formula; space group; system; theory; remark; result
SrCaHgP₂; Cmc2₁; -; GGA-PBEsol; -; bulk modulus 52 GPa
Y₂CrMnO₆; P2₁/c; (010) face, 8.5 Å film; GGA-PBEsol; not the ground state; ionization potential 4.1 eV
Si₆C; I4̄m2; Ge_Si center (site 4 of 7), 8.33% Ge; TASK; -; density of states within about 0.4 eV of the Fermi level 0.022 states/eV per atom
SrPt₂ZnIn; I4̄m2; neutral Pt_In center, 25-atom cell, from the pure elements; r2SCAN meta-GGA; -; formation energy 0.7 eV
Heusler MnFe₂Si; -; Mo_Mn center, 1 in 8; GGA-PBEsol; -; substitution energy 0.5 eV
MoAl₄; Cm; Ni_Al center (site 2 of 7), 1 in 24; MACE-MPA-0 (machine-learned potential); -; substitution energy 0.7 eV
Ga₃Al₅P₂As₆; R3m; neutral V_Ga center (site 1 of 3), 48-atom cell, from the pure elements; PET-OMAD-S (machine-learned potential); -; formation energy 3.2 eV
MgCdZn₂O₄; I4̄; Cu_Cd center, 1 in 5; PBEsol+U; -; "net spin moment of the cell 1 μB; largest spin moment on one atom 0.782 μB"
Rb₂LiTiCl₆; P3̄m1; (101̄0) face, 6.0 Å film; HSE06 hybrid DFT; -; ionization potential 5.2 eV
CrSnO₄; I4̄m2; (100) face, 3.8 Å film; r2SCAN meta-GGA; -; electron affinity 6.0 eV
MgAc2O4; I4/mmm; (100) surface, 9.8 Å film; HISS; doubtful: it includes the strain energy of another functional's geometry; surface energy 1.2 J/m2
V₂CrB₆; P6/mmm; -; r2SCAN meta-GGA; -; "density of states within about 0.4 eV of the Fermi level 0.373 states/eV per atom; spin polarisation near the Fermi level 1.80 %; largest spin moment on one atom 1.908 μB"